Calculations on WF6 adsorbed on chlorinated monoclinic HfO2(-111), with 2.3 terminal Cl and 6.9 bridging Cl per nm² (coverage 0.76 per nm², intact) with r²SCAN+rVV10 yield a shortest non-bonded adsorbate W to surface Cl distance of 4.03 Å and a maximum adsorption-induced W–F bond length change of 0.008 Å.